Calculated properties

Sr$_{2}$GaTaO$_{6}$ (strontium gallium tantalate) (I4/m); r2SCAN+rVV10; net spin moment 0.0 μB per atom
Sr$_{2}$Ca$_{2}$SnS$_{5}$ (C2); HSE06; theoretical band-gap energy 2.4 eV